First-principles data

Task: estimate the r2SCAN+rVV10 result for Cs2CdS2 in Ibam, orthorhombic.
Answer: magnetization M 0.0 Bohr magnetons per atom

Task: estimate the vdW-DF-cx result for ordered BeTe0.25Se0.75 in R3m, rhombohedral.
Answer: magnetization M 0.0 Bohr magnetons per atom

Task: estimate the r2SCAN+rVV10 result for the RaHfS3 (110) surface in Pm-3m, cubic.
Answer: surface energy γ 0.8 J m⁻²

Q: What does r2SCAN give for RhOF in P2_13, cubic?
A: The volume is 10 Å³/atom.